{"compound": "Sc2SSe2", "space_group": "R-3m", "method": "HSE06+D3", "mass per unit volume [g cm⁻³]": 3.997, "average nearest-neighbor distance [Å]": 2.617, "cell length a [Å]": 3.787, "cell length c [Å]": 28.09, "average distance from the Sc site to its 6 nearest neighbors [Å]": 2.667}
{"compound": "Nb2Ta2CN", "space_group": "P-3m1", "method": "r2SCAN meta-GGA", "mass per unit volume [g cm⁻³]": 11.57, "average nearest-neighbor distance [Å]": 2.181, "cell length a [Å]": 3.117, "cell length c [Å]": 9.791, "average distance from the Nb site to its 3 nearest neighbors [Å]": 2.173}
{"compound": "CaGeS2", "space_group": "Pm", "method": "DFT (PBEsol)", "mass per unit volume [g cm⁻³]": 3.420, "average nearest-neighbor distance [Å]": 2.563, "cell length a [Å]": 3.972, "b-axis length [Å]": 3.875, "cell length c [Å]": 5.576, "β (conventional cell) [deg]": 90.40}
{"compound": "BeCaSbH", "space_group": "P3m1", "method": "r2SCAN meta-GGA", "mass per unit volume [g cm⁻³]": 4.121, "average nearest-neighbor distance [Å]": 1.944, "cell length a [Å]": 4.118, "cell length c [Å]": 4.717, "average distance from the Ca site to its 3 nearest neighbors [Å]": 2.403}
{"compound": "Ni2IrRu3", "space_group": "P3m1", "method": "DFT (PBEsol)", "mass per unit volume [g cm⁻³]": 13.41, "average nearest-neighbor distance [Å]": 2.534, "cell length a [Å]": 2.667, "cell length c [Å]": 12.32, "average distance from the Ir site to its 12 nearest neighbors [Å]": 2.635}
{"compound": "antimony pentaselenide (Sb2Se5)", "space_group": "C2/c", "method": "r2SCAN meta-GGA", "mass per unit volume [g cm⁻³]": 5.321, "average nearest-neighbor distance [Å]": 2.589, "cell length a [Å]": 15.08, "b-axis length [Å]": 7.083, "cell length c [Å]": 7.529, "β (conventional cell) [deg]": 97.75}
{"compound": "TaSrNO2", "space_group": "P4mm", "method": "HSE06 hybrid DFT", "mass per unit volume [g cm⁻³]": 7.756, "average nearest-neighbor distance [Å]": 2.080, "cell length a [Å]": 3.969, "cell length c [Å]": 4.275, "average distance from the Sr site to its 12 nearest neighbors [Å]": 2.891}
{"compound": "Y6InBiO2", "space_group": "Fm-3m", "system": "-0.5% uniaxial strain along [110]", "method": "r2SCAN meta-GGA", "mass per unit volume [g cm⁻³]": 6.743, "average nearest-neighbor distance [Å]": 2.586, "minimum first-shell distance around In [Å]": 3.368, "distance from In to its farthest first-shell neighbor [Å]": 3.388, "mean strain normal to the load axis [%]": 0.174}
{"compound": "A15 V3Ga", "space_group": "Pm-3n", "method": "DFT (PBEsol)", "mass per unit volume [g cm⁻³]": 7.019, "average nearest-neighbor distance [Å]": 2.431, "cell length a [Å]": 4.722, "average distance from the Ga site to its 12 nearest neighbors [Å]": 2.640, "experiment": "density 6.64 g/cm³ (x-ray lattice parameters), a = 4.816 Å (A15)"}
{"compound": "TiCr2", "space_group": "Fd-3m", "system": "-1.5% biaxial strain in the (001) plane", "method": "r2SCAN meta-GGA", "mass per unit volume [g cm⁻³]": 6.441, "average nearest-neighbor distance [Å]": 2.516, "minimum first-shell distance around Cr [Å]": 2.376, "distance from Cr to its farthest first-shell neighbor [Å]": 2.414, "perpendicular strain ε⊥ along the (001) normal [%]": 1.636}
{"compound": "IrHf3Zr2", "space_group": "R-3m", "method": "r2SCAN meta-GGA", "mass per unit volume [g cm⁻³]": 11.85, "average nearest-neighbor distance [Å]": 2.800, "cell length a [Å]": 5.966, "cell length c [Å]": 12.42, "average distance from the Hf site to its 6 nearest neighbors [Å]": 2.886}
{"compound": "ordered Ti0.25Zr0.75", "space_group": "Pm-3m", "method": "DFT (PBEsol)", "mass per unit volume [g cm⁻³]": 6.396, "average nearest-neighbor distance [Å]": 3.090, "cell length a [Å]": 4.370, "average distance from the Zr site to its 8 nearest neighbors [Å]": 3.090}